Calculated properties

Formula  System  Method  Remark  Mean effective coordination number (ECoN) of Ti  Average Ti bond length [Å]  Average atoms-in-molecules (AIM) charge on titanium [e]  Mean change of the bond vectors well away from the dopants [Å]
free-standing (010) slab of polar orthorhombic (Pca21) HfO2 with 6 cation layers  Ps ∥ c, 2×1 supercell, clean faces, 1 Ti-for-Hf substitution(s) per 53 Å², located in the middle layers  r2SCAN+rVV10  not checked against measurements  5.5  1.946  2.34  0.04